Simulation summary

Task: estimate the scalar-relativistic MP2 result for a pair of neutral B and Ca atoms in vacuum (lowest electronic state found, classical scattering, repulsive part of the potential, vs. center-of-mass energy) (remark: not checked against measurements).
Answer: elastic momentum-transfer cross section Qm at 100 eV 2.01 Å², elastic momentum-transfer cross section Qm at 300 eV 1.05 Å², elastic momentum-transfer cross section Qm at 1000 eV 0.410 Å² and elastic momentum-transfer cross section Qm at 3000 eV 0.155 Å²

Task: estimate the scalar-relativistic ωB97M-V result for an isolated pair of neutral In and Sb atoms (lowest electronic state found, classical scattering by the repulsive part of the potential, by centre-of-mass energy) (remark: not checked against measurements).
Answer: elastic momentum-transfer cross section Qm at 100 eV 5.45 Å², elastic momentum-transfer cross section Qm at 300 eV 3.59 Å², elastic momentum-transfer cross section Qm at 1000 eV 2.05 Å² and elastic momentum-transfer cross section Qm at 3000 eV 1.11 Å²

Task: estimate the scalar-relativistic PBE0 result for a pair of neutral Ga and Os atoms in vacuum (lowest electronic state found, classical scattering, repulsive part of the potential, vs. center-of-mass energy) (remark: not checked against measurements).
Answer: elastic momentum-transfer cross section Qm at 100 eV 4.52 Å², elastic momentum-transfer cross section Qm at 300 eV 2.90 Å², elastic momentum-transfer cross section Qm at 1000 eV 1.66 Å² and elastic momentum-transfer cross section Qm at 3000 eV 0.937 Å²

Task: estimate the scalar-relativistic ωB97M-V result for an isolated pair of neutral Si and Fe atoms (lowest electronic state found, classical scattering by the repulsive part of the potential, by centre-of-mass energy) (remark: not checked against measurements).
Answer: elastic momentum-transfer cross section Qm at 100 eV 2.88 Å², elastic momentum-transfer cross section Qm at 300 eV 1.74 Å², elastic momentum-transfer cross section Qm at 1000 eV 0.841 Å² and elastic momentum-transfer cross section Qm at 3000 eV 0.384 Å²

Task: estimate the scalar-relativistic ωB97M-V result for a pair of neutral Pd and Au atoms in vacuum (lowest electronic state found, classical scattering, repulsive part of the potential, vs. center-of-mass energy) (remark: not checked against measurements).
Answer: elastic momentum-transfer cross section Qm at 100 eV 5.48 Å², elastic momentum-transfer cross section Qm at 300 eV 3.57 Å², elastic momentum-transfer cross section Qm at 1000 eV 2.08 Å² and elastic momentum-transfer cross section Qm at 3000 eV 1.18 Å²

Task: estimate the scalar-relativistic PBE0 result for a pair of neutral Ti and Ag atoms in vacuum (lowest electronic state found, classical scattering, repulsive part of the potential, vs. center-of-mass energy) (remark: not checked against measurements).
Answer: elastic momentum-transfer cross section Qm at 100 eV 4.02 Å², elastic momentum-transfer cross section Qm at 300 eV 2.49 Å², elastic momentum-transfer cross section Qm at 1000 eV 1.38 Å² and elastic momentum-transfer cross section Qm at 3000 eV 0.709 Å²

Task: estimate the scalar-relativistic Hartree-Fock result for a pair of neutral C and Pt atoms in vacuum (lowest electronic state found, classical scattering, repulsive part of the potential, vs. center-of-mass energy) (remark: not checked against measurements).
Answer: elastic momentum-transfer cross section Qm at 100 eV 2.59 Å², elastic momentum-transfer cross section Qm at 300 eV 1.62 Å², elastic momentum-transfer cross section Qm at 1000 eV 0.825 Å² and elastic momentum-transfer cross section Qm at 3000 eV 0.386 Å²

Task: estimate the scalar-relativistic ωB97M-V result for a pair of neutral Ge and Cd atoms in vacuum (lowest electronic state found, classical scattering, repulsive part of the potential, vs. center-of-mass energy) (remark: not checked against measurements).
Answer: elastic momentum-transfer cross section Qm at 100 eV 4.50 Å², elastic momentum-transfer cross section Qm at 300 eV 2.91 Å², elastic momentum-transfer cross section Qm at 1000 eV 1.59 Å² and elastic momentum-transfer cross section Qm at 3000 eV 0.835 Å²

Task: estimate the scalar-relativistic MP2 result for an isolated pair of neutral Tc and Hf atoms (lowest electronic state found, classical scattering by the repulsive part of the potential, by centre-of-mass energy) (remark: not checked against measurements; less sure, as one determinant describes the pair poorly; far from CCSD(T), as second order isn't enough).
Answer: elastic momentum-transfer cross section Qm at 100 eV 4.52 Å², elastic momentum-transfer cross section Qm at 300 eV 3.12 Å², elastic momentum-transfer cross section Qm at 1000 eV 1.87 Å² and elastic momentum-transfer cross section Qm at 3000 eV 1.06 Å²

Q: What does scalar-relativistic MP2 give for a pair of neutral Ti and V atoms in vacuum (lowest electronic state found, classical scattering, repulsive part of the potential, vs. center-of-mass energy) (remark: not checked against measurements; less sure, as one determinant describes the pair poorly; far from CCSD(T), as second order isn't enough)?
A: The elastic momentum-transfer cross section Qm at 100 eV is 2.90 Å², the elastic momentum-transfer cross section Qm at 300 eV is 1.80 Å², the elastic momentum-transfer cross section Qm at 1000 eV is 0.975 Å² and the elastic momentum-transfer cross section Qm at 3000 eV is 0.469 Å².

Task: estimate the scalar-relativistic CCSD(T) result for a pair of neutral Ru and Te atoms in vacuum (lowest electronic state found, classical scattering, repulsive part of the potential, vs. center-of-mass energy) (remark: not checked against measurements).
Answer: elastic momentum-transfer cross section Qm at 100 eV 5.39 Å²

Task: estimate the scalar-relativistic CCSD(T) result for a pair of neutral Sb and Bi atoms in vacuum (lowest electronic state found, classical scattering, repulsive part of the potential, vs. center-of-mass energy) (remark: not checked against measurements).
Answer: elastic momentum-transfer cross section Qm at 100 eV 6.11 Å² and elastic momentum-transfer cross section Qm at 300 eV 4.04 Å²

Q: What does scalar-relativistic ωB97M-V give for an isolated pair of neutral Rh and Hf atoms (lowest electronic state found, classical scattering by the repulsive part of the potential, by centre-of-mass energy) (remark: not checked against measurements)?
A: The elastic momentum-transfer cross section Qm at 100 eV is 4.67 Å², the elastic momentum-transfer cross section Qm at 300 eV is 3.18 Å², the elastic momentum-transfer cross section Qm at 1000 eV is 1.91 Å² and the elastic momentum-transfer cross section Qm at 3000 eV is 1.08 Å².

Task: estimate the scalar-relativistic MP2 result for a pair of neutral Y and Ir atoms in vacuum (lowest electronic state found, classical scattering, repulsive part of the potential, vs. center-of-mass energy) (remark: not checked against measurements; less sure, as one determinant describes the pair poorly; far from CCSD(T), as second order isn't enough).
Answer: elastic momentum-transfer cross section Qm at 1000 eV 1.93 Å²

Q: What does scalar-relativistic CCSD(T) give for a pair of neutral Cr and Zn atoms in vacuum (lowest electronic state found, classical scattering, repulsive part of the potential, vs. center-of-mass energy) (remark: not checked against measurements; less sure, as one determinant describes the pair poorly)?
A: The elastic momentum-transfer cross section Qm at 100 eV is 3.51 Å², the elastic momentum-transfer cross section Qm at 300 eV is 2.07 Å², the elastic momentum-transfer cross section Qm at 1000 eV is 1.07 Å² and the elastic momentum-transfer cross section Qm at 3000 eV is 0.562 Å².

Q: What does scalar-relativistic PBE0 give for a pair of neutral F and Hf atoms in vacuum (lowest electronic state found, classical scattering, repulsive part of the potential, vs. center-of-mass energy) (remark: not checked against measurements)?
A: The elastic momentum-transfer cross section Qm at 100 eV is 2.89 Å², the elastic momentum-transfer cross section Qm at 300 eV is 1.79 Å², the elastic momentum-transfer cross section Qm at 1000 eV is 0.956 Å² and the elastic momentum-transfer cross section Qm at 3000 eV is 0.472 Å².

Q: What does scalar-relativistic MP2 give for a pair of neutral Sc and Mn atoms in vacuum (lowest electronic state found, classical scattering, repulsive part of the potential, vs. center-of-mass energy) (remark: not checked against measurements; less sure, as one determinant describes the pair poorly; far from CCSD(T), as second order isn't enough)?
A: The elastic momentum-transfer cross section Qm at 100 eV is 2.86 Å², the elastic momentum-transfer cross section Qm at 300 eV is 1.79 Å², the elastic momentum-transfer cross section Qm at 1000 eV is 0.981 Å² and the elastic momentum-transfer cross section Qm at 3000 eV is 0.477 Å².

Q: What does scalar-relativistic PBE0 give for a pair of neutral Na and Ta atoms in vacuum (lowest electronic state found, classical scattering, repulsive part of the potential, vs. center-of-mass energy) (remark: not checked against measurements)?
A: The elastic momentum-transfer cross section Qm at 100 eV is 3.60 Å², the elastic momentum-transfer cross section Qm at 300 eV is 2.08 Å², the elastic momentum-transfer cross section Qm at 1000 eV is 1.08 Å² and the elastic momentum-transfer cross section Qm at 3000 eV is 0.541 Å².

Q: What does scalar-relativistic MP2 give for a pair of neutral Co and Sb atoms in vacuum (lowest electronic state found, classical scattering, repulsive part of the potential, vs. center-of-mass energy) (remark: not checked against measurements; less sure, as one determinant describes the pair poorly; far from CCSD(T), as second order isn't enough)?
A: The elastic momentum-transfer cross section Qm at 100 eV is 4.36 Å².

Task: estimate the scalar-relativistic MP2 result for a pair of neutral K and Kr atoms in vacuum (lowest electronic state found, classical scattering, repulsive part of the potential, vs. center-of-mass energy) (remark: not checked against measurements).
Answer: elastic momentum-transfer cross section Qm at 100 eV 4.56 Å², elastic momentum-transfer cross section Qm at 300 eV 2.54 Å² and elastic momentum-transfer cross section Qm at 1000 eV 1.20 Å²

Q: What does scalar-relativistic MP2 give for a pair of neutral Be and S atoms in vacuum (lowest electronic state found, classical scattering, repulsive part of the potential, vs. center-of-mass energy) (remark: not checked against measurements)?
A: The elastic momentum-transfer cross section Qm at 100 eV is 1.67 Å², the elastic momentum-transfer cross section Qm at 300 eV is 0.791 Å², the elastic momentum-transfer cross section Qm at 1000 eV is 0.311 Å² and the elastic momentum-transfer cross section Qm at 3000 eV is 0.104 Å².

Task: estimate the scalar-relativistic MP2 result for a pair of neutral Ni and Tc atoms in vacuum (lowest electronic state found, classical scattering, repulsive part of the potential, vs. center-of-mass energy) (remark: not checked against measurements; less sure, as one determinant describes the pair poorly; far from CCSD(T), as second order isn't enough).
Answer: elastic momentum-transfer cross section Qm at 100 eV 3.70 Å², elastic momentum-transfer cross section Qm at 300 eV 2.40 Å², elastic momentum-transfer cross section Qm at 1000 eV 1.37 Å² and elastic momentum-transfer cross section Qm at 3000 eV 0.746 Å²

Task: estimate the scalar-relativistic Hartree-Fock result for an isolated pair of neutral Sn and Te atoms (lowest electronic state found, classical scattering by the repulsive part of the potential, by centre-of-mass energy) (remark: not checked against measurements).
Answer: elastic momentum-transfer cross section Qm at 100 eV 5.73 Å², elastic momentum-transfer cross section Qm at 300 eV 3.71 Å², elastic momentum-transfer cross section Qm at 1000 eV 2.12 Å² and elastic momentum-transfer cross section Qm at 3000 eV 1.13 Å²

Q: What does scalar-relativistic PBE0 give for a pair of neutral Zn and Os atoms in vacuum (lowest electronic state found, classical scattering, repulsive part of the potential, vs. center-of-mass energy) (remark: not checked against measurements)?
A: The elastic momentum-transfer cross section Qm at 100 eV is 4.41 Å², the elastic momentum-transfer cross section Qm at 300 eV is 2.83 Å², the elastic momentum-transfer cross section Qm at 1000 eV is 1.63 Å² and the elastic momentum-transfer cross section Qm at 3000 eV is 0.922 Å².

Task: estimate the scalar-relativistic LDA result for an isolated pair of neutral Ta and Ir atoms (lowest electronic state found, classical scattering by the repulsive part of the potential, by centre-of-mass energy) (remark: not checked against measurements).
Answer: elastic momentum-transfer cross section Qm at 100 eV 4.99 Å², elastic momentum-transfer cross section Qm at 300 eV 3.48 Å², elastic momentum-transfer cross section Qm at 1000 eV 2.14 Å² and elastic momentum-transfer cross section Qm at 3000 eV 1.28 Å²

Task: estimate the scalar-relativistic PBE0 result for a pair of neutral Ar and La atoms in vacuum (lowest electronic state found, classical scattering, repulsive part of the potential, vs. center-of-mass energy) (remark: not checked against measurements).
Answer: elastic momentum-transfer cross section Qm at 100 eV 4.94 Å², elastic momentum-transfer cross section Qm at 300 eV 2.90 Å², elastic momentum-transfer cross section Qm at 1000 eV 1.43 Å² and elastic momentum-transfer cross section Qm at 3000 eV 0.702 Å²

Q: What does scalar-relativistic CCSD(T) give for a pair of neutral Kr and La atoms in vacuum (lowest electronic state found, classical scattering, repulsive part of the potential, vs. center-of-mass energy) (remark: not checked against measurements; less sure, as one determinant describes the pair poorly)?
A: The elastic momentum-transfer cross section Qm at 100 eV is 5.94 Å², the elastic momentum-transfer cross section Qm at 300 eV is 3.55 Å², the elastic momentum-transfer cross section Qm at 1000 eV is 1.87 Å² and the elastic momentum-transfer cross section Qm at 3000 eV is 0.980 Å².

Task: estimate the scalar-relativistic r²SCAN result for an isolated pair of neutral Na and Rb atoms (lowest electronic state found, classical scattering by the repulsive part of the potential, by centre-of-mass energy) (remark: not checked against measurements).
Answer: elastic momentum-transfer cross section Qm at 100 eV 3.43 Å², elastic momentum-transfer cross section Qm at 300 eV 1.88 Å², elastic momentum-transfer cross section Qm at 1000 eV 0.924 Å² and elastic momentum-transfer cross section Qm at 3000 eV 0.416 Å²

Q: What does scalar-relativistic CCSD(T) give for an isolated pair of neutral Br atoms (lowest electronic state found, classical scattering by the repulsive part of the potential, by centre-of-mass energy) (remark: not checked against measurements)?
A: The elastic momentum-transfer cross section Qm at 100 eV is 4.49 Å², the elastic momentum-transfer cross section Qm at 300 eV is 2.73 Å² and the elastic momentum-transfer cross section Qm at 1000 eV is 1.45 Å².

Q: What does scalar-relativistic ωB97M-V give for a pair of neutral F and Re atoms in vacuum (lowest electronic state found, classical scattering, repulsive part of the potential, vs. center-of-mass energy) (remark: not checked against measurements)?
A: The elastic momentum-transfer cross section Qm at 100 eV is 2.91 Å², the elastic momentum-transfer cross section Qm at 300 eV is 1.82 Å², the elastic momentum-transfer cross section Qm at 1000 eV is 0.981 Å² and the elastic momentum-transfer cross section Qm at 3000 eV is 0.485 Å².

Q: What does scalar-relativistic PBE0 give for an isolated pair of neutral H and Lu atoms (lowest electronic state found, classical scattering by the repulsive part of the potential, by centre-of-mass energy) (remark: not checked against measurements)?
A: The elastic momentum-transfer cross section Qm at 100 eV is 1.16 Å², the elastic momentum-transfer cross section Qm at 300 eV is 0.563 Å², the elastic momentum-transfer cross section Qm at 1000 eV is 0.220 Å² and the elastic momentum-transfer cross section Qm at 3000 eV is 0.0815 Å².

Q: What does scalar-relativistic ωB97M-V give for a pair of neutral Cu and Sr atoms in vacuum (lowest electronic state found, classical scattering, repulsive part of the potential, vs. center-of-mass energy) (remark: not checked against measurements)?
A: The elastic momentum-transfer cross section Qm at 100 eV is 3.86 Å², the elastic momentum-transfer cross section Qm at 300 eV is 2.41 Å², the elastic momentum-transfer cross section Qm at 1000 eV is 1.37 Å² and the elastic momentum-transfer cross section Qm at 3000 eV is 0.717 Å².